Simulation summary

At the r²SCAN level, LiCuCdGeS4 in #82 shows a change of the gap with temperature near 300 K at a fixed lattice, with r2SCAN's phonons of -0.453 meV/K. According to r²SCAN, the calcium magnesium molybdenum sulfide CaMgMo6S8 in #1 has a change of the gap with temperature near 300 K at a fixed lattice, with r2SCAN's phonons of -0.402 meV/K. At the r²SCAN level, wurtzite boron arsenide shows a change of the gap with temperature near 300 K at a fixed lattice, with r2SCAN's phonons of -0.197 meV/K. According to r²SCAN, Ruddlesden-Popper strontium orthotitanate has a change of the gap with temperature near 300 K at a fixed lattice, with r2SCAN's phonons of -0.206 meV/K.